DFT results

Formula & Symmetry & Method & Result \\
\hline
scacchite (manganese(II) chloride) & R-3m & r2SCAN+U+rVV10 & ΔE to next VB (same spin) 0.00 eV \\
PbFeBrCl4 & P-1 & r2SCAN+U+rVV10 & ΔE to next VB (same spin) 0.00 eV \\
HfSnMoO6 & P42nm & DFT-r2SCAN & ΔE to next VB (same spin) 0.00 eV \\
MnCaSiO4 & Cmcm & r2SCAN+U & ΔE to next VB (same spin) 0.00 eV \\
V2Mn3Ca2Ba7O20 & R-3m & r2SCAN+U & ΔE to next VB (same spin) 0.13 eV \\
NiSeO2 & P1 & r2SCAN+U & ΔE to next VB (same spin) 0.50 eV \\
manganese zirconium oxide (MnZrO3) & R-3 & r2SCAN+U & ΔE to next VB (same spin) 0.07 eV \\
Rb2UTe3 & C2/m & r2SCAN+rVV10 & ΔE to next VB (same spin) 0.00 eV \\
francium tungsten fluoride (FrWF6) & C2/c & r2SCAN+U & ΔE to next VB (same spin) 0.00 eV \\
cesium zinc cobalt oxide (Cs6ZnCoO5) & Cm & r2SCAN+U+rVV10 & ΔE to next VB (same spin) 0.38 eV; energy distance to the opposite-spin VBM 0.20 eV \\
cesium lithium neptunium sulfide (Cs3LiNp3S8) & R-3m & r2SCAN+rVV10 & ΔE to next VB (same spin) 0.00 eV \\
Rb2KRuOF5 & I4mm & DFT-r2SCAN & ΔE to next VB (same spin) 0.35 eV \\
BaFe2O4 & P6322 & r2SCAN+U & ΔE to next VB (same spin) 0.00 eV \\
magnesium zinc iron oxide (Mg30ZnFeO32) & P4/mmm & r2SCAN+U & ΔE to next VB (same spin) 1.87 eV; energy distance to the opposite-spin VBM 0.99 eV \\
W2K4OCl10 & I4/mmm & r2SCAN+U+rVV10 & ΔE to next VB (same spin) 0.09 eV \\
Cs4CeY3Se8 & R-3m & r2SCAN+rVV10 & ΔE to next VB (same spin) 1.51 eV; energy distance to the opposite-spin VBM 1.48 eV \\
strontium copper iridium oxide (Sr2CuIrO6) & I4/m & DFT-r2SCAN & ΔE to next VB (same spin) 0.17 eV \\
thallium beryllium plutonium fluoride (TlBe2PuF8) & R-3 & DFT-r2SCAN & ΔE to next VB (same spin) 0.26 eV; energy distance to the opposite-spin VBM 2.75 eV \\
EuGeP2O8 & C2/m & DFT-r2SCAN & ΔE to next VB (same spin) 0.00 eV \\
titanium niobium oxide (Ti3NbO8) & C2/m & r2SCAN+U & ΔE to next VB (same spin) 0.09 eV \\
lithium actinium tungsten oxide (LiAc2WO6) & P21/c & r2SCAN+U & ΔE to next VB (same spin) 2.32 eV \\
C12H24CoN18O10 & P-1 & r2SCAN+rVV10 & ΔE to next VB (same spin) 0.02 eV; energy distance to the opposite-spin VBM 0.67 eV \\
MgFeO(BO3) & Pnma & r2SCAN+U & ΔE to next VB (same spin) 0.00 eV \\
CrBaAsO6 & P312 & r2SCAN+U & ΔE to next VB (same spin) 0.50 eV \\